1. a-InGaZnO (In:Ga:Zn = 2:3:1), O atom (bonded to 1 In and 2 Ga; 3.76 Å from the defect) at an O vacancy holding one H (charge +1; as H on metal; the missing O was bonded to 1 In, 2 Ga and 1 Zn; nearest metals Ga at 1.8 Å, Zn at 2.2 Å, In at 2.4 Å, Ga at 3.1 Å and Zn at 3.5 Å): r²SCAN (remark: not checked against measurements; a learned potential made the glass; includes a lasting rearrangement of the glass; without the cell's charged background, about 0.2 eV higher per unit of positive charge; with the core hole its sign may differ) O 1s XPS binding energy shift (initial-state approximation) referenced to the mean of all O sites in the defect-free film -0.22 eV, change in the atom's initial-state O 1s binding energy on introducing the defect 0.04 eV
2. gallium zinc oxide (amorphous, 1 Ga per 2 Zn), O atom (bonded to 4 Zn; 3.11 Å from the defect) at an O vacancy (charge +2; the missing O was bonded to 2 Ga and 2 Zn; nearest metals Zn at 2.1 Å, Ga at 2.2 Å, Ga at 2.5 Å, Zn at 2.6 Å and Zn at 3.1 Å): r²SCAN (remark: not checked against measurements; a learned potential made the glass; includes a lasting rearrangement of the glass; without the cell's charged background, about 0.2 eV higher per unit of positive charge; with the core hole its sign may differ) O 1s XPS binding energy shift (initial-state approximation) referenced to the mean of all O sites in the defect-free film 0.15 eV, change in the atom's initial-state O 1s binding energy on introducing the defect 0.10 eV